With DFT-r2SCAN, we obtain for CdS3Zn2 [#36] a K_0 of 72 GPa. Calculations on CrGa2 [#123] with DFT-r2SCAN yield a heat of formation of -0.08 eV/atom. Calculations on Cd2OS [#33] with r2SCAN+rVV10 yield a shear modulus of elasticity of 15 GPa and a Young's modulus of 43 GPa. With DFT-r2SCAN, we obtain for Cs16F15O [#166] a volume per atom of 24.2 A^3/atom. With r2SCAN+rVV10, we obtain for 1T-Se2V a heat of formation of -0.84 eV/atom. Calculations on B8Pd15Ru [#8] with DFT-r2SCAN yield a K_0 of 187 GPa. Calculations on a (211)-oriented Fe4MnTi surface [#216] with DFT-r2SCAN yield a surface energy per unit area of 2.41 J/m². Calculations on In3Sc3Zr2 [#71] with DFT-r2SCAN yield a K_0 of 79 GPa. Calculations on Mo2O3 [R-3c] with r2SCANh yield a calculated E_g (direct) of 0.19 eV and a density of 7.45 g/cm3. Calculations on CuGe3Y2 [#69] with DFT-PBEsol yield a K_0 of 94 GPa. Calculations on CGd2O5 [#63] with r2SCAN+U, at the ground state's structure yield an estimated energy separation from the Ce³⁺ 5d state to the conduction band minimum of 0.26 eV. With DFT-r2SCAN, we obtain for a (110)-oriented As8Ga7In surface [#216] (remark: on the GaAs side of (110), next to As and Ga) a r2SCAN final-state (FS) energy of H2 split into neighbouring adsorbates of 0.34 eV. Calculations on tetragonal tungsten bronze Ba3Nb5O15 with DFT-r2SCAN yield a density of 5.82 g/cm3, a ΔE vs. competing phases of 1 meV per atom, a crystal binding energy relative to isolated atoms of 6.64 eV/atom and an electronic density of states at the Fermi level N(E_F) of 0.11 per eV per atom. With r2SCAN+rVV10, we obtain for alpha-NaFeO2-type HfN2Sr a heat of formation of -1.68 eV/atom. Calculations on a (10-12)-oriented Ba5Cr5O14 surface [#164] with DFT-r2SCAN yield a surface energy per unit area of 0.87 J/m². With r2SCAN+rVV10, we obtain for LaMg2Sb2 [#164] a shear modulus of elasticity of 28 GPa and a Young's modulus of 72 GPa.